Computed values

crystal, theory, remark, result, expt.
Ti2AlN contact to InGaP2(001), r2SCAN with HSE06 band edges, this method failed a lab check: a barrier's change between two contacts on one III–V crystal; this method failed a lab check: a barrier's change between two nitrides or other such compounds on Si or Ge, electron barrier 0.53 eV; hole barrier 1.20 eV, -
K(110) on YF3(111) (β-YF3 structure), r2SCAN+rVV10, -, spacing 1.71 Å, -
interface between In(101) and TaN(110) (rock salt structure), r2SCAN+rVV10, -, spacing 2.21 Å, -
"InP/AlAsSb (25% Sb) interface, strained to InP (001)", HSE06+SOC, -, electron barrier from the first layer into the second 0.419 eV; hole barrier from the first layer into the second -0.304 eV; computed first layer's gap 1.384 eV; computed second layer's gap 1.500 eV, -
amorphous Ti0.9Si0.1O2 on GaN, dielectric-dependent PBE0, a learned potential made the glass, computed insulator gap 5.000 eV, -
Im-3m Ta(100)/Fm-3m GeTe(100) stack, r2SCAN+rVV10, -, shortest distance across 2.51 Å; interface dipole -0.59 eV, -
Li(110) on BaO-ended BaZrO3(001) (cubic perovskite structure), r2SCAN+rVV10, this method failed a lab check: a work of adhesion's change between two substrates, work of separation 0.77 J/m²; work of adhesion (at most twice the metal's surface energy) 0.77 J/m²; contact angle 66 degrees, -
Pm-3m TmAu(110)/I4_1/a SrMoO4(101) stack, r2SCAN+rVV10, this method failed a lab check: work of separation, work of separation 1.24 J/m², -
1L ZrS3 supported on Pt(111), r2SCAN+rVV10, -, unrelaxed work of separation 1.073 J/m²; spacing 2.416 Å; work function of the contact 5.851 eV; change of vacuum level on adding the sheet -1.010 eV, -
"largely disordered BeW electrode on amorphous Al2O3, with 7 interfacial O atoms per nm²", r2SCAN, a learned potential made the glass; this method failed its lab check, effective work function 4.762 eV, -
interface between Y(0001) and TaSi2(0001) (C40 structure), r2SCAN+rVV10, -, spacing 2.25 Å, -
P2_1/m V2O5(001) contacted by Fm-3m Rh(111), r2SCAN+rVV10 with HSE06 band edges, this method failed a lab check: a barrier's change between two metals on one substrate, electron barrier 0.33 eV; hole barrier 2.50 eV, -
Fm-3m TaC(100) on Pnma NiSi(111), r2SCAN+rVV10, -, work of separation 2.49 J/m²; shortest distance across 1.89 Å; contact potential -1.13 eV, -
"AlGaAs (25% Al)/GaAs interface, strained to GaAs0.4375P0.5625 (001)", HSE06+SOC, -, electron barrier from the first layer into the second -0.151 eV; hole barrier from the first layer into the second -0.152 eV; computed first layer's gap 1.720 eV; computed second layer's gap 1.417 eV, "the interface of GaAs with Al0.25Ga0.75As: conduction band offset = 0.2 eV (in size, approximate composition), valence band offset = 0.1 eV (in size, approximate composition)"
LaB6 contact to diamond(111), r2SCAN, -, interface energy 3.78 J/m², -
amorphous Si0.9Mg0.1O1.9 on GaN, dielectric-dependent PBE0, a learned potential made the glass, computed insulator gap 8.867 eV, -
Ta2B on Si(110), r2SCAN with HSE06 band edges, this method failed its lab check, electron barrier 0.35 eV; hole barrier 0.77 eV, -
Pnma Ni2Si(001) on Cmc21 Al4CO4(110), r2SCAN+rVV10, -, shortest distance across 1.75 Å; interface dipole 0.30 eV, -
NbCrN contact to β-Ga2O3(010), r2SCAN with HSE06 band edges, this method failed its lab check, electron barrier -0.03 eV; hole barrier 4.21 eV, -
Ca2In contact to SiGe(110), r2SCAN with HSE06 band edges, this method failed its lab check, electron barrier 0.58 eV; hole barrier 0.46 eV, -
P63/mmc Li3P(0001) on Fm-3m CaF2(111), r2SCAN+rVV10 with HSE06 band edges, -, valence offset (film less substrate) 6.03 eV; conduction offset (film less substrate) -2.17 eV, -
Pnma Ca2Ge(100) contacted by I4/mcm CuAl2(101), r2SCAN+rVV10 with HSE06 band edges, this method failed a lab check: a barrier's change between two metals on one substrate, electron barrier 0.19 eV; hole barrier 0.50 eV, -
"SiGe (90.625% Ge)/MgS interface, strained to Ge (110)", HSE06+SOC, this method failed a lab check: barrier for electrons, electron barrier from the first layer into the second 0.477 eV, -
CdTe/MgTe on MgTe(001), HSE06+SOC, -, electron barrier from the first layer into the second 1.014 eV; hole barrier from the first layer into the second 0.731 eV; computed first layer's gap 1.258 eV; computed second layer's gap 3.003 eV, -